Calculated properties

When TiMg₃O₄ (P2/c, monoclinic) (non-spin-polarized) is calculated with r2SCAN, the calculated E_gap is 0.0 eV.
When BaTcCl6 (I-4) is calculated with r2SCAN+rVV10, the calculated E_gap is 1.8 eV.
We ran r2SCAN+rVV10 on CaCuI3 (P-3m1) and found that its calculated E_gap is 2.2 eV.
When Ga3Al5O12 (R3) is calculated with HSE06, the calculated E_gap is 6.4 eV.
When spinel Sn3N4 (Fd-3m) is calculated with r2SCAN, the calculated E_gap is 0.9 eV. In experiments on it, the band gap is 1.6 eV (γ, spinel, direct, approximate).
When Sr₂Ge₅S₁₂ (P1, triclinic) is calculated with HSE06, the calculated E_gap is 2.4 eV.
When Ba3Dy4O9 (R32) is calculated with HSE06 (remark: 4f levels left out), the calculated E_gap is 4.7 eV.
When RhTeF (P6₃/mmc, hexagonal) is calculated with HSE06, the calculated E_gap is 1.6 eV.
When HgAu2S2 (P21) is calculated with r2SCAN, the calculated E_gap is 1.6 eV.
When Ho₂B₃F₁₅ (P6₃/mmc, hexagonal) is calculated with HSE06 (remark: 4f levels left out), the calculated E_gap is 9.0 eV.
We ran r2SCAN on Fe2Ir (P4/nmm) and found that its calculated E_gap is 0.0 eV.
When TiLiNaO₃ (C2/m, monoclinic) is calculated with HSE06, the calculated E_gap is 5.0 eV.
We ran HSE06 on CaSO4 (Fmm2) and found that its calculated E_gap is 8.0 eV.
When Zr₂BaF₁₀ (C2/m, monoclinic) is calculated with PBE0, the calculated E_gap is 9.8 eV.
We ran r2SCAN+D4 on TiAsI₃Cl₄ (P6₃mc, hexagonal) and found that its calculated E_gap is 2.0 eV.
We ran r2SCAN+rVV10 on MgCu₂O₄ (R3̄m, rhombohedral) and found that its calculated E_gap is 0.8 eV.
When WRe3B5 (P63mc) is calculated with PBE, the calculated E_gap is 0.0 eV.
We ran PBE on In₄AgNa₃S₈ (R3̄m, rhombohedral) and found that its calculated E_gap is 0.0 eV.
We ran HSE06 on lanthanum tantalate (I4₁/a, tetragonal) and found that its calculated E_gap is 6.4 eV.
When MnMo₂B₂ (P4/mbm, tetragonal) is calculated with r2SCAN, the calculated E_gap is 0.0 eV.
When Si₂CS₂ (I4̄m2, tetragonal) is calculated with HSEsol, the calculated E_gap is 1.4 eV.
We ran PBE on In₂AgPd₂Tb (P3̄m1, trigonal) (remark: 4f levels left out) and found that its calculated E_gap is 0.0 eV.
When As2Se2S (P21/c) is calculated with HSE06+D3, the calculated E_gap is 1.8 eV. Experimentally, As2Se2S (amorphous) has an optical gap of 1.62 eV (298 K, photon energy where absorption coefficient is about 8 cm-1, optical transmission).
We ran HSE06 on TlS (P-62m) and found that its calculated E_gap is 1.7 eV. As measured, TlS (I4/mcm) has a band gap of 0.9 eV.
When SnLaI (P3̄m1, trigonal) is calculated with r2SCAN+rVV10, the calculated E_gap is 0.0 eV.
When KSb2O3I (R3m) is calculated with HSE06, the calculated E_gap is 3.3 eV.
We ran PBE on ZrLa₂O₅ (C2/m, monoclinic) and found that its calculated E_gap is 3.9 eV.
When cadmium cyanamide (P6₃/mmc, hexagonal) is calculated with r2SCAN+rVV10, the calculated E_gap is 2.6 eV.
When Tb3HO4 (P-6m2) is calculated with r2SCAN (remark: 4f levels left out), the calculated E_gap is 2.4 eV.
We ran an optimally tuned hybrid with spin-orbit coupling on Cs₂P₄O₁₁ (C2, monoclinic) and found that its calculated E_gap is 9.4 eV.
When NaCo2O4H (P-3m1) (no spin) is calculated with r2SCAN, the calculated E_gap is 1.7 eV.
When HfGaAl (Imma) is calculated with r2SCAN, the calculated E_gap is 0.0 eV.